Simulation summary

Q: What does HSE give for substitutional Fe on the Y site (Fe_Y) in cubic yttrium oxide (on the Y site with 6 O neighbours at a mean 2.28 Å, net spin 5 μB at charge 0 and 4 μB at charge -1)?
A: The (0/-) thermodynamic transition level above the valence band edge is 3.29 eV and the (0/-) thermodynamic transition level below the conduction band edge is 2.37 eV.

Task: estimate the harmonic transition-state theory on rev-vdW-DF2 result for BH3* → BH2* + H* on Ru(0001) already carrying 23.6 × 10¹⁴ B adatoms/cm² (1.02 nm² cell) (remark: this method missed its lab check on clean surfaces' barriers; the layer has a lower arrangement that the search missed; the saddle has no imaginary mode on a rigid slab; counts from the reactant's rearranged layer; the top may be too high, as its layer is in a higher form than the reactant's; the search may have missed a lower arrangement of the layer).
Answer: reactive sticking coefficient at 300 °C (log10) 0.0

Q: What does r²SCAN+rVV10 give for a surface Cu atom (bonded to 9 Cu, and to O of the adsorbate; level with the adsorbate-free surface's top heavy atom; one of 5 alike) beside reacted HNO3 (split into NO2 (on Cu) and OH (on Cu)) on bare Cu(111) surface (coverage 1.14 per nm²) (remark: other products may be lower)?
A: The minimum bond distance r_min(Cu–Cu) is 2.47 Å, the maximum Cu–Cu bond length is 2.64 Å and the surface–adsorbate Cu–O bond length is 2.00 Å.

Q: What does r²SCAN ΔSCF on r²SCAN+rVV10 geometries give for a surface Cu atom (bonded to O and H, and to C of the adsorbate; 0.7 Å below the adsorbate-free surface's top heavy atom) beside reacted SiH2(NHtBu)2 (split into C8H21N2Si (on Cu and O) and OH (with O from the slab, with no bond to the surface)) on bare Cu2O (111) substrate (coverage 0.81 per nm²) (remark: its lab check passed, but had no case like this; another termination may be more stable; the surface is metastable, as it has a lower form; includes a rearrangement of the slab; other products may be lower; less sure for a transition metal in a compound)?
A: The XPS chemical shift of Cu 2p3/2 from the substrate component is 0.23 eV, the Cu 2p3/2 CLS in the initial-state approximation, relative to the substrate peak is -0.23 eV and the core-hole screening contribution to the Cu 2p3/2 BE shift relative to the substrate signal is 0.46 eV.

Task: estimate the optB88-vdW//rev-vdW-DF2 result for the surface step NH2* + O* → NH* + OH* on the Al-terminated (110) surface of D0_23 ZrAl3 (remark: not checked against measurements).
Answer: reaction energy for separately adsorbed reactants and products 0.67 eV

Q: What does r²SCAN give for Al on Si's site next to Sn on Si's site in α-quartz SiO2 (space group P3221) (net spin 1 μB at charge 0 and 0 μB at charge -1) (remark: the pair isn't bound at some charges; such energies were too low in their lab check)?
A: The vertical photoluminescence energy for electron capture at charge 0 is 4.81 eV and the vertical photoionization energy for hole emission from charge state 0 is 1.80 eV.

Q: What does optB88-vdW on rev-vdW-DF2 geometries give for an ordered monolayer of the carboxylic acid C7H6O2 (R-COOH → RCOO* + ½ H2, R = phenyl) on clean silver (111) surface (4.63 molecules per nm², 2 per cell) (remark: not checked against measurements; noisy by about 0.05 eV)?
A: The bare-surface work function Φ0 is 4.79 eV.

Q: What does ωB97M-V/SMD//B3LYP-D4 give for Ge–O bond cleavage by aqueous F⁻ in Ge(OH)F2-OSiH3 (a cluster model of SiGe oxide) (3 further explicit waters, etchant at 1 mol/L, a second alternative to the lowest path found, associative path) (remark: this method missed its lab check)?
A: The Gibbs free energy barrier at 25 °C (largest rise from the reactants or any preceding minimum) is 31.8 kJ mol⁻¹.